DFT results

formula, system, theory, remark, result
(2×1)-reconstructed Si(100) surface with each dimer atom capped by a single H, "etch step (*Si)2(*SiH)Si(OCH3) + HF(g) → (*Si)2SiF(OCH3) + *SiH2 (HF breaking the Si-Si dimer bond), 1.18 nm² slab model", HSE06-D3(BJ)//r2SCAN+rVV10, "its k-points omit Γ, so the gap may be too wide", "calculated E_gap (thin slab, incl. surface states, before reaction) 2.08 eV; position of the slab's highest filled level prior to reaction, with the vacuum level set to zero -5.47 eV; lowest unoccupied orbital energy of the initial slab on the absolute vacuum scale -3.39 eV; calculated HOMO–LUMO gap of the thin slab at the transition state, including surface states 2.15 eV; calculated electronic gap of the thin slab model with surface-bound products, counting surface states 2.15 eV"
α-cristobalite SiO2(101) with a single-silanol density of 4.9 nm⁻², "reaction O-InMe2* + NH2 → O-InMe(CH2)* + NH3 (hydrogen abstraction by a radical; following O-H* + InMe3 → O-InMe2* + CH4; the grafted In is bonded to one O and one OH of the surface), lateral cell size 1.63 nm²", HSE06-D3(BJ)//r2SCAN+rVV10, -, calculated energy gap of the unreacted thin slab including surface states 5.88 eV; ε_HOMO of the starting slab relative to the vacuum level -7.14 eV; position of the initial slab's lowest empty electronic state relative to E_vac -1.26 eV; calculated HOMO–LUMO gap of the thin slab at the TS (including surface states) 3.13 eV; calculated post-reaction bandgap of the thin slab with surface states included and any volatile product desorbed 3.85 eV; vacuum-referenced highest occupied level of the reacted slab once any volatile product has desorbed -6.41 eV
H-Ge(111) surface with each top Ge atom singly terminated, "etch step (*Ge)SiH2F + H2O(g) → *GeH + SiH2F(OH)(g) (H2O breaking the last Si-Ge back bond), 1.25 nm² slab model", r2SCAN+rVV10, "its k-points omit Γ, so the gap may be too wide", "calculated E_gap (thin slab, incl. surface states, before reaction) 1.48 eV; calculated HOMO–LUMO gap of the thin slab at the transition state, including surface states 1.46 eV; calculated Eg (thin slab with surface states, after the step, any gaseous product desorbed) 1.49 eV"
Si0.5Ge0.5(100)-(2×1):H (one H per dimer atom), "etch step (*Ge)(*GeH)(*Si)SiH + HF(g) → (*Ge)(*GeH)SiHF + *SiH (HF breaking the Si-Si back bond), reactant geometry at Si: r(Si–H) = 1.49, r(Si–Si) = 2.36, r(Si–Ge) = 2.40 and 2.45 Å, scissile bond 2.36 Å, A_cell = 1.22 nm²", HSE06-D3(BJ)//r2SCAN+rVV10, "its k-points omit Γ, so the gap may be too wide; one random arrangement of the alloy", "calculated E_gap (thin slab, incl. surface states, before reaction) 2.07 eV; position of the slab's highest filled level prior to reaction, with the vacuum level set to zero -5.27 eV; lowest unoccupied orbital energy of the initial slab on the absolute vacuum scale -3.20 eV; calculated HOMO–LUMO gap of the thin slab at the transition state, including surface states 2.09 eV; calculated electronic gap of the thin slab model with surface-bound products, counting surface states 2.15 eV"
GaN(10-10) passivated with a single OH on every outermost Ga and a single H on every outermost N, "etch step *Ga + *OH + HF(g) + HF(g) → *Ga-F + HF(g) + H2O(g) (HF turning OH into H2O, with a second HF as the proton's relay), 0.99 nm² slab model", HSE06-D3(BJ)//r2SCAN+rVV10, -, "calculated E_gap (thin slab, incl. surface states, before reaction) 3.84 eV; position of the slab's highest filled level prior to reaction, with the vacuum level set to zero -7.14 eV; lowest unoccupied orbital energy of the initial slab on the absolute vacuum scale -3.30 eV; calculated Eg (thin slab with surface states, after the step, any gaseous product desorbed) 3.84 eV; vacuum-referenced energy of the slab's highest occupied state after reaction and desorption of any volatile product -7.41 eV; slab LUMO energy vs. vacuum after reaction, with any gas-phase product removed -3.57 eV"
(0001)-oriented β-Si3N4 covered by NH2 and NH species at respective areal densities of 6.0 and 6.0 per nm², "etch step (*N)2(*NH)GeF + HCl(g) → (*N)2GeClF···*NH2 (HCl adding across the Ge-N back bond (to *NH); Ge in place of the reacting Si atom), 1.50 nm² slab model", HSE06-D3(BJ)//r2SCAN+rVV10, -, "calculated E_gap (thin slab, incl. surface states, before reaction) 4.38 eV; position of the slab's highest filled level prior to reaction, with the vacuum level set to zero -5.09 eV; lowest unoccupied orbital energy of the initial slab on the absolute vacuum scale -0.70 eV; calculated electronic gap of the thin slab model with surface-bound products, counting surface states 4.51 eV"
pristine (111) facet of bixbyite-phase In2O3, "etch step CHF3(g) → CHF2 (on 1 O) + F (on 2 In) (CHF3 breaking its C-F bond), 1.78 nm² slab model", HSE06-D3(BJ)//r2SCAN+rVV10, -, "calculated E_gap (thin slab, incl. surface states, before reaction) 2.35 eV; position of the slab's highest filled level prior to reaction, with the vacuum level set to zero -7.22 eV; lowest unoccupied orbital energy of the initial slab on the absolute vacuum scale -4.87 eV; calculated HOMO–LUMO gap of the thin slab at the transition state, including surface states 2.37 eV; calculated electronic gap of the thin slab model with surface-bound products, counting surface states 2.38 eV"
"H-covered Si(001)-2×1, strained by −3.0% in its plane", "neutral Pb atom on Si's site, 2.22 nm² cell", HSE06-D3(BJ)//r2SCAN+rVV10, "its k-points omit Γ, so the gap may be too wide", "calculated gap of the thin slab with its surface states (with Pb in the top atomic layer) 1.55 eV; highest occupied level of the slab (with Pb in the top atomic layer, relative to vacuum) -5.12 eV; lowest unoccupied level of the slab (with Pb in the top atomic layer, relative to vacuum) -3.57 eV; calculated gap of the thin slab with its surface states (with Pb in the second atomic layer) 1.55 eV; highest occupied level of the slab (with Pb in the second atomic layer, relative to vacuum) -5.10 eV; lowest unoccupied level of the slab (with Pb in the second atomic layer, relative to vacuum) -3.55 eV"